First-principles data

- monoclinic Cd4ZnSeTe4(010) (space group Cm), 6.7-Å-thick slab: PBEsol electron affinity 3.77 eV